Simulation summary

## tetragonal hafnium molybdenum nitride HfMoN [P4/nmm], Zr at the Hf position, with 25% zirconium
r2SCAN+SOC results
density of states within about 0.4 eV of the Fermi level: 0.376 states/eV per atom

## trigonal HfTa₂Cr₈Al intermetallic [P3m1]
optPBE-vdW results
density of states within about 0.4 eV of the Fermi level: 0.829 states/eV per atom

## rhombohedral TiW₂Mo₄Al intermetallic [R3̄m], neutral antisite Al on the Ti sublattice, cell size N_atoms = 32
DFT-PBEsol results
density of states within about 0.4 eV of the Fermi level: 0.821 states/eV per atom

## 3R-TaS₂
DFT (LDA) results
density of states within about 0.4 eV of the Fermi level: 0.653 states/eV per atom

## tetragonal Ta₁₂VMo₁₁C₄N₁₂ [I4mm]
DFT-r2SCAN results
density of states within about 0.4 eV of the Fermi level: 0.415 states/eV per atom

## monoclinic lanthanum rhodium platinum telluride La₄RhPtTe₂ [P2/m]
DFT-r2SCAN results
density of states within about 0.4 eV of the Fermi level: 0.606 states/eV per atom

## tetragonal BaIrPdIn₂ intermetallic [P4/nmm], neutral interstitial Ir, cell size N_atoms = 30
DFT-PBEsol results
density of states within about 0.4 eV of the Fermi level: 0.529 states/eV per atom

## orthorhombic tin germanide SnGe₆ [Imm2], Al at the Ge position (site 2 of 7), site fraction 1/24
r2SCAN+rVV10 results
density of states within about 0.4 eV of the Fermi level: 0.132 states/eV per atom

## orthorhombic uranium chromium nitride U₂CrN₃ [Immm], S at the N position (next to 2 Cr), with 16.7% sulfur
r2SCAN+SOC results
remark: doubtful
density of states within about 0.4 eV of the Fermi level: 0.831 states/eV per atom
net spin moment of the cell: 4.123 μB
largest spin moment on one atom: 1.826 μB
largest orbital moment on one atom, in size: 1.068 μB

## monoclinic tin silicide Sn₂Si₃ [Cm], Sb at the Sn position (site 1 of 4), site fraction 1/12
DFT-r2SCAN results
density of states within about 0.4 eV of the Fermi level: 0.187 states/eV per atom

## tetragonal MnNi₂Al₃ intermetallic [P4/mmm], Hg at the Al position (13-fold site), site fraction 1/12
DFT (LDA) results
density of states within about 0.4 eV of the Fermi level: 0.517 states/eV per atom
spin polarisation near the Fermi level: -6.85 %
net spin moment of the cell: 11.02 μB
largest spin moment on one atom: 2.966 μB

## TiV2Cr [P4/mmm]
DFT-PBEsol results
density of states within about 0.4 eV of the Fermi level: 1.409 states/eV per atom